Simulation summary

Calculations on a neutral V_Rb center in RbAu3O2 in P-3m1 (pure-element reservoirs, 36-atom supercell) with GGA-PBE yield an E_form of 2.86 eV.